First-principles data

Crystal & Space group & Functional & n (E ∥ a) & Refractive index nb (E ∥ b) & n (E ∥ c) \\
\hline
CHKN2 & P212121 & r²SCAN & 1.602 & 1.586 & 1.590 \\